DFT results

We ran HSE06@PBE on Ta2O5(010) surface (Cmmm) (13.0 Å film) and found that its electron affinity χ is 3.98 eV. Measurements on Ta2O5 (phase not stated) find an electron affinity of 3.3 eV. When Li3Al2GaO6(10-10) surface (P31m) (4.6 Å film) is calculated with PW91, the electron affinity χ is 3.87 eV. We ran HSE06@PBE on the (11-20) surface of NaBiS2 (R-3m) (16.3 Å film) and found that its electron affinity χ is 3.03 eV. When TiO2(010) surface (Pnma) (7.5 Å film) is calculated with DFT-PBEsol, the electron affinity χ is 4.40 eV. Experiment gives TiO2 (rutile, P42/mnm) an electron affinity of 4 eV (single crystal, vacuum-reduced n-type, derived using Au work function 4.9 eV, Au Schottky barrier height).